CsZnAs in C2/m, Sn at the As position (Sn_As), 1 in 12 by HSE06 hybrid DFT (remark: doubtful: a missing or small moment may come from starting with too little spin, or none) => computed widest gap in the density of states around EF 1.094 eV, net magnetic moment of the simulation cell (spin only) 0.000 μB, highest spin moment of any atom 0.000 μB
BaPdP in P6̄m2, neutral Pd-on-P antisite (Pd_P), 24-atom cell by DFT (PBEsol) (remark: doubtful) => electronic DOS in a window of about ±0.4 eV centered on the Fermi energy 0.531 states/eV per atom
NbPtCu, (11-20) film, about 9 Å thick, with Li for the outermost Cu by DFT (PBEsol) => WF 4.34 eV
TiIrAu in C2/m, Ni at the Ir position (Ni_Ir), 1 in 12 by HSE06 hybrid DFT (remark: doubtful: the cell isn't fully relaxed) => electronic DOS in a window of about ±0.4 eV centered on the Fermi energy 0.354 states/eV per atom
ZnAs₂F₁₂ in P1̄, O at the F position (O_F) (site 6 of 6), 1 in 36 by r2SCAN+D3(BJ) => net magnetic moment of the simulation cell (spin only) 1 μB, highest spin moment of any atom 0.771 μB
Hf₂MoGa₅ in I4/mmm, neutral Ga-on-Mo antisite (Ga_Mo), 32-atom cell, from the pure elements by r2SCAN+SOC (remark: doubtful: it includes the strain energy of another functional's geometry) => defect formation enthalpy ΔHf -0.97 eV
MnFe₃Ni in I4mm by DFT (PBEsol) => lowest Γ-point phonon frequency excluding acoustic modes (imaginary reported as negative) 168.6 cm⁻¹
TaRuCoGa in F-43m, (110) surface, 8.5 Å film by HISS (remark: doubtful) => WF 4.50 eV
(110) NaAg₂Cl₃ surface in I4/mmm, 11.0 Å film by r2SCAN meta-GGA => E_vac − E_CBM 3.43 eV
MnRhSi in Pnma, Au substituting for Rh, 1 in 8 by r2SCAN meta-GGA => energy of substitution 1.79 eV
chalcopyrite CdGeAs₂ in I4̄2d, In at the Cd position (In_Cd), 1 in 10 by r2SCAN meta-GGA => computed occupied-unoccupied gap 0.000 eV
(001) TiVO₄ surface in Pmma, 9.4 Å film by r2SCAN+rVV10 => electronic DOS in a window of about ±0.2 eV centered on the Fermi energy 0.308 states/eV per atom, DOS spin polarization near EF 100 %, highest spin moment of any atom 0.921 μB
α-YC₂, Se at the C position (Se_C), 1 in 16 by DFT (PBEsol) => electronic DOS in a window of about ±0.4 eV centered on the Fermi energy 0.242 states/eV per atom
Ag₄Cd₂Si₂SeSTe₆ in P1 by DFT (PBEsol) (remark: doubtful: the gap is so narrow that the bands may be inverted) => mh* (harmonic average over directions) 0.269 m_e
LaAlNb₂O₈ in P2 by r2SCAN meta-GGA => formation energy per atom -3.17 eV atom⁻¹
La₂GeI₂ in R3̄m, 2D slab, 1 layer by rev-vdW-DF2 => computed minimum direct band gap 0.397 eV